Formula & Symmetry & Case & Theory & Remark & Result \\
\hline
wurtzite AlN & P6_3mc, #186 & tantalum on the aluminum site (Ta_Al), defect charge +1, spin moment 1 μB, 1×10²⁰ defects per cm³, phonon-electron scattering not included & PBEsol (partly with r2SCAN force constants) + T-matrix and Boltzmann transport & the same calculation in r2SCAN missed its lab check on dopants that give free carriers; the defect's scattering is probably a little low; leaves out scattering by the defect's spin or reorientation; from a small supercell, whose images affect the defect strongly; the force constants are rough; sensitive to a small gap between the defect's levels & mean phonon relaxation rate due to defect scattering at 2 THz 33 ns⁻¹; mean phonon relaxation rate due to defect scattering at 3 THz 340 ns⁻¹; mean phonon relaxation rate due to defect scattering at 4 THz 150 ns⁻¹; mean phonon relaxation rate due to defect scattering at 6 THz 91 ns⁻¹; mean phonon relaxation rate due to defect scattering at 8 THz 100 ns⁻¹; mean phonon relaxation rate due to defect scattering at 12 THz 110 ns⁻¹ \\
WN & Pm-3m, #221 & Ar bound to the W vacancy, Ar in V_W (3 W, 7 N nearby), displaced host N, solution energy with vacancy formation, μ_Ar = Ar gas, μ_W = elemental W & RPBE on rescaled r2SCAN geometries & not checked against measurements & solution energy E_sol excluding zero-point energy 7.79 eV; solution energy with zero-point vibrational energy (ZPVE) evaluated at the r2SCAN level 7.84 eV \\
bixbyite In2O3 & Ia-3 & Si on In's site next to Zn on In's site, charge +1, spin 1/2, on the In site with 6 O at a mean 2.19 Å and the In site with 6 O at a mean 2.19 Å, about C1 symmetry, nucleus: In with 5 O at 2.09 to 2.19 Å, 4.31 Å from the atom with the most spin & HSE06 & a lower, rearranged state exists; the isotropic part lacks core polarization & ¹¹⁵In isotropic hyperfine constant -17.5 MHz; ¹¹⁵In anisotropic HF coupling A_aniso (A∥ = A_iso + 2A_aniso) 0.31 MHz \\
rutile GeO2 & P42/mnm & N on O's site next to Si on Ge's site, charge 0, spin 1/2, about C2v symmetry, nucleus: Ge with 5 O at 1.88 to 1.92 Å and 1 N at 1.93 Å, 1.93 Å from the atom with the most spin, mean of 2 alike & PBEsol on HSE06 geometries & - & CQ(⁷³Ge) 29.6 MHz; ∫(ρ↑ − ρ↓) dV over the atom's Voronoi cell -0.005 electrons \\
Al3Sc & Pm-3m, #221 & random distribution of Ta on the Sc sublattice, concentration 48% on the scandium sublattice, 12.0 per 100 sites overall & PBEsol & - & typical nearest-neighbor distance d(Ta–Ta) 4.01 angstrom; typical nearest-neighbor distance from Ta to Sc 3.99 angstrom; typical nearest-neighbor distance from Ta to Al 2.79 angstrom; typical nearest-neighbor distance d(Sc–Sc) 4.00 angstrom; typical nearest-neighbor distance from Sc to Al 2.84 angstrom; typical nearest-neighbor distance d(Al–Al) 2.81 angstrom \\
baddeleyite-type HfO2 & - & titanium–lithium complex (Ti_Hf–Li_i), charge -1, spin 1, about C1 symmetry, nucleus: Hf with 7 O at 2.06 to 2.25 Å, 3.53 Å from the atom with the most spin & PBEsol on HSE06 geometries & hardly checked against measurements for such a metal; the isotropic part lacks core polarization & A_iso(¹⁷⁷Hf) 5.02 MHz; ¹⁷⁷Hf anisotropic hyperfine parameter b (A∥ = a + 2b) -0.12 MHz \\
initially bare Ge(100), with buckled dimers (p(2×2)), then modified (added Br: 6.3 per nm²) & - & recoil ejection of GeBr from the surface, kick along the outward normal to the group GeBr as a whole, which has 3 Ge-Ge bonds to the surface and whose Ge lies 2.18 Å below the highest atom, 1.28 nm² cell at 0 K, one trajectory after a recoil of 7.012 eV & r2SCAN molecular dynamics & - & E_kin,⊥(GeBr) at t = 190.74 fs 1.02 eV; E_kin,⊥(GeBr) at t = 240.33 fs 0.77 eV; E_kin,⊥(GeBr) at t = 295.15 fs 0.64 eV \\
aqueous reaction of HCl with ZrF3-NH2 (a model cluster for the oxidised surface of zirconium nitride) that breaks the Zr–N bond & - & 3 additional explicit water molecules, 1 M preassociated etchant, incoming ligand binds to the metal first & DLPNO-CCSD(T)/CBS//B3LYP-D4 plus ωB97M-V/SMD solvation & this method missed its lab check; the metal has fewer neighbors than in many solids, so may react far more easily than its film; the metal may hold too few waters; ωB97M-V's barriers on metals are below measured ones & Gibbs energy of activation at 25 °C taken as the largest increase from the reactants or any preceding minimum 43.5 kJ mol⁻¹; log10 of the per-bond transition state theory rate in s⁻¹ at 25 °C with 1 M preformed etchant complex 5.2 \\
subsurface oxygen occupying an interstitial position in Pt(111) & - & weakest-bound O at 10.6 atoms/nm² (5/cell), most stable subsurface site at depth ≤ 2.15 Å, others still adsorbed & rev-vdW-DF2 & the layer reconstructs the surface, and other reconstructions may be lower & lowest of the three vibrational frequencies of O (host atoms fixed) 387 1/cm; O vibrational frequency (second highest of three modes, frozen lattice) 485 1/cm; O vibrational frequency (highest of three modes, frozen lattice) 555 1/cm \\
OH-terminated amorphous SiO2 (4.1 OH nm⁻²) & - & O atom (in CH3O3S; bonded to S; one of 2 alike) of the adsorbed product of the step OH* + MeSO3H → O3SMe* + H2O, adsorbed at a surface density of 0.69 × 10¹⁴ per cm² & r2SCAN ΔSCF on r2SCAN+rVV10 geometries & not checked against measurements; one small patch, and a learned potential made the glass; the surface is metastable, as it has a lower form; the product may have lower forms & O 1s core-electron binding energy (CEBE) shift referenced to O attached to S in an isolated CH3SO3H molecule -0.21 eV \\
monoclinic ZrO2 & P21/c & Rh on Zr's site, charge 0, spin 1/2, about C1 symmetry, nucleus: Zr with 7 O at 2.07 to 2.27 Å, 3.61 Å from the atom with the most spin & r2SCAN on HSE06 geometries & not checked against measurements & CQ(⁹¹Zr) -20.6 MHz \\
bare Co(0001) surface & - & ordered monolayer of the sulfonic acid C10H5F17O3S (R-SO3H → RSO3* + ½ H2, R = 1H,1H,2H,2H-perfluorodecyl), 2.72 molecules/nm², 1 per cell & rev-vdW-DF2 & this kind of calculation missed its lab check; such changes were mostly too negative & work function change upon coating -0.85 eV \\
gaseous FeCpCl(CO)2 & - & name: dicarbonylchloro(cyclopentadienyl)iron & binary-encounter-Bethe (BEB) theory on G0W0 levels//ωB97X-D3(BJ) & not checked against measurements & Maxwell-averaged electron ionisation rate coefficient ⟨σv⟩ at Te = 2 eV 7.4e-16 m³/s; Maxwell-averaged electron ionisation rate coefficient ⟨σv⟩ at Te = 3 eV 5.2e-15 m³/s; Maxwell-averaged electron ionisation rate coefficient ⟨σv⟩ at Te = 5 eV 3.1e-14 m³/s; Maxwell-averaged electron ionisation rate coefficient ⟨σv⟩ at Te = 10 eV 1.6e-13 m³/s \\
nitrogen substituting for oxygen near the interface of amorphous SiO2 on amorphous InGaZnO4 & - & 6.5 angstroms inside the InGaZnO4 (amorphous) from interface 1 & HSE06 & one site in one model; shallow levels aren't counted; includes a wider rearrangement of the stack; a lower state of another sort isn't counted; a more oxidized form may be more stable & equilibrium charge state for EF = E_VBM of a-InGaZnO4 5 e; charge state of lowest formation energy at the conduction band minimum of amorphous InGaZnO4 -1 e \\
the aqueous conversion of [SnCl2(H2O)] (trigonal pyramidal, singlet) to [SnCl2(H2O)2] (seesaw, singlet) & - & balanced by liquid water & r2SCAN-D4/SMD//B3LYP-D4 with no outer waters & not checked against measurements & standard-state Gibbs free energy change (25 °C) 1.3 kJ mol⁻¹ \\
Si occupying Al sites at the coincidence-lattice interface of IrAl(110) against Ta-terminated TaN(0001) (WC structure) & - & area per solute 1.14 nm², supercell with 9:16 surface cells, rotation angle 5.9°, in-plane strains in TaN of -0.4% and -4.2% & r2SCAN & this method missed its lab check; an idealized interface, with no sites tried inside the TaN; the host has moments that may be an artifact; the conductor would break within itself first & change in ideal work of separation per segregant atom, Rice-Wang thermodynamic model, segregant on the TaN fracture surface (negative if embrittling) 2.48 eV; solute effect on work of separation, ΔW_sep per unit area, solute on the TaN cleavage surface 0.35 J/m^2 \\
the gas-phase ligand exchange Si(CH3)4 + GeH4 → SiH(CH3)3 + GeH3CH3 & - & - & r2SCAN-D4//ωB97X-D3(BJ) & not checked against measurements & enthalpy barrier at 298 K with respect to the free reactants on the singlet potential energy surface 328.5 kJ mol⁻¹ \\
o-ZrO2 (Pca2₁, polar) with 1.56% of O sites vacant and uncompensated & - & (001) film at 0% biaxial strain (Zr32O63 cell), uniform switching through the Pbcm phase, oxygen moving across the cation layers & HSE06 on r2SCAN+rVV10 geometries & - & calculated band gap (at the transition state) 2.6 eV \\
amorphous solid Rh50Ti50 & - & generated by melt quenching & PBEsol & a learned potential made the glass & g(EF) 0.86 states/(eV atom) \\
Zr diffusion in fcc Al (bulk) & - & - & PBEsol & the same calculation in r2SCAN missed its lab check & Arrhenius activation energy for diffusion, including any point-defect formation term 1.95 eV \\
ZrSSe(Se-Zr-S)/SnSe2 in AbC BcA stacking, ZrSSe on top and its atoms listed from the bottom & - & stacking sequence read from the bottom up, capital letters denote anions, lattice-matched by strain & LDA & not checked against measurements & relative stacking energy (AbC AbC taken as zero) 28.38 meV per unit cell; vertical distance between the nearest atomic planes of adjacent layers 2.931 angstrom; potential step (top vacuum minus bottom vacuum) 157.7 mV; interlayer shear mode (SM) frequency for rigid layers 13.2 1/cm; interlayer breathing mode frequency in the rigid-layer approximation 33.2 1/cm \\
amorphous multicomponent oxide with In, Ga and Zn cations in a mole ratio of 2:3:1 & - & Ga atom (bonded to 4 O; 2.59 Å from the defect) at interstitial H (charge +1; as a hydroxyl; nearest metals Ga at 2.4 Å, Ga at 2.6 Å, In at 2.7 Å, Ga at 2.8 Å and Ga at 3.0 Å) & LAK on r2SCAN geometries & such values missed their lab check; a learned potential made the glass & C_Q(⁷¹Ga) 20.0 MHz \\
amorphous InGaO_x (In/Ga = 1/1) & - & O atom (bonded to 4 In; 2.94 Å from the defect) at an O vacancy holding one H (charge -1; as H on metal; the missing O was bonded to 2 In and 1 Ga; nearest metals Ga at 1.9 Å, In at 2.3 Å, In at 2.5 Å, In at 3.6 Å and Ga at 3.7 Å) & r2SCAN & such values missed their lab check; a learned potential made the glass; it may ionize in a larger cell; metals trap two of the electrons, and in HSE06 such forms are almost never as stable as charge +1; the sign means little, as η is near 1 & C_Q(¹⁷O) -1.73 MHz; quadrupole asymmetry parameter η 0.90 \\
dissociation step *RhCl(PF3)2 → *RhCl(PF3) + *PF3 on B/Rh(111) with 23.5 B atoms per nm² already on the surface & - & slab area 1.57 × 10⁻¹⁴ cm² per cell & r2SCAN+rVV10//rev-vdW-DF2 & the same calculation in rev-vdW-DF2 missed its lab check on clean surfaces' barriers; the layer has a lower arrangement that the search missed; the barrier may be far too high, as the path may not begin at the reactant's lowest pose; the surface itself rearranges; the search may have missed a lower arrangement of the layer; the slab's lower magnetic state isn't used & energy of the activated complex relative to the reactant in the gas phase -3.08 eV \\
amorphous GaZnO_x (Ga/Zn = 1/5) & - & O atom (neighbours Zn at 1.85 Å (which has 3 O), Zn at 1.94 Å (4 O), Zn at 1.95 Å (4 O)), pristine structure from quench run 1, 1 eV line broadening, absolute energy scale set by the measured peak of ZnO & LAK with a full core hole on r2SCAN geometries & such values missed their lab check; a learned potential made the glass & photon energy at which the O K-edge absorption cross section first reaches 0.25 Mb 531.31 eV; center of gravity of the O K-edge absorption from 528 to 548 eV 538.38 eV; O K-edge NEXAFS peak position (1st of 5) 534.3 eV; photon energy of O K-edge absorption peak 2 of 5 538.0 eV; hν at O K-edge XAS peak 3 of 5 540.1 eV; energy position of peak 4 of 5 in the O K-edge X-ray absorption near-edge structure 544.2 eV \\
RhSi & Pnma, #62 & palladium on the rhodium site (Pd_Rh) & r2SCAN & - & partial charge on palladium from Bader analysis -0.63 e; magnetic moment on the Pd atom 0 Bohr magnetons; V_rel 1.7 Å³; shortest palladium-silicon distance 2.45 angstrom; shortest palladium-rhodium distance 2.81 angstrom \\
B_C–H complex near the interface between SiO2 and the polar faces of 4H-SiC & - & 1.3 Å deep in 4H-SiC, interface 1, Si-face (0001) 4H-SiC/SiO2 & HISS & one site in one model; one charge is only metastable; includes a wider rearrangement of the stack; its depth differs with its charge; the same calculation in HSE06 missed its lab check & E(+2/+1) − EV in terms of the 4H-SiC valence band edge -1.20 eV \\
clean Ta(110) surface & - & C atom (in CH3In; bonded to 3 H and In) of reacted InMe3 (split into CH3In (on Ta) and 2 × CH3 (on Ta)), adsorbed at a surface density of 0.81 × 10¹⁴ per cm² & r2SCAN on r2SCAN+rVV10 geometries & other products may be lower; a charge-transfer final state, so the main line may lie higher & Bader charge of C with the core hole (hole charge included) -1.20 e; adsorbate's uptake of Bader electrons in response to core ionisation (overstates the charge transfer) 0.84 \\
gas-phase protolysis SiH(N(CH3)2)3 + PH3 → CH3N(CH3)SiH(PH2)N(CH3)CH3 + HN(CH3)2 & - & - & transition-state theory with Eckart tunneling on r2SCAN-D4//ωB97X-D3(BJ) & the same calculation in ωB97M-V missed its lab check on rates & common logarithm of the high-pressure limiting rate coefficient in cm³ molecule⁻¹ s⁻¹ at 100 °C -33.3; common logarithm of the high-pressure limiting rate coefficient in cm³ molecule⁻¹ s⁻¹ at 200 °C -29.2; common logarithm of the high-pressure limiting rate coefficient in cm³ molecule⁻¹ s⁻¹ at 300 °C -26.4; common logarithm of the high-pressure limiting rate coefficient in cm³ molecule⁻¹ s⁻¹ at 400 °C -24.5 \\
Ti & P6_3/mmc, #194 & freestanding 1.39-nm-thick (0001)-oriented thin film, 6-atomic-layer-thick film & RPBE on rescaled r2SCAN geometries & this method missed its lab check on elements' work functions & workfunction ϕ 3.99 eV \\
a Si dangling bond (backed by three N) with added F near the interface of Si3N4 on the polar faces of GaN & - & 1.0 Å into the amorphous Si3N4 from interface 2, the N face, (000-1), of GaN against Si3N4 & HSE06 & one site in one model; the site was built around H, so may be tight; a lower structure may be missing; not checked against measurements & passivation energy referenced to molecular F2 (negative = exothermic, EF at mid-gap of GaN) -4.37 eV; passivation reaction energy (negative if exothermic) from HF, releasing 1/2 H2, Fermi level at mid-gap of GaN -1.46 eV \\
ZrSiO4 & I41/amd & N on O's site next to a vacancy of O, charge +3, atom: N with 1 O at 1.56 Å, 1 Si at 1.81 Å and 2 Zr at 2.25 to 2.38 Å, part of the defect & PBEsol ΔSCF on r2SCAN geometries & such values missed their lab check & N 1s core-level binding energy shift relative to substitutional N on the O site in charge state -1 4.86 eV \\